DFT results

Q: What does r²SCAN on HSE06 geometries give for the Sn-Zn pair (SnIn–ZnGa) in IGZO (P2/m) (Ga and Zn ordered in rows, charge +1, spin 1/2, on the In site with 6 O at a mean 2.19 Å, about Cs symmetry, nucleus: O with 1 Zn at 2.00 Å and 3 In at 2.16 to 2.17 Å, 2.89 Å from the atom with the most spin, mean of 2 alike)?
A: The Voronoi atomic spin population ρ is 0.047 electrons.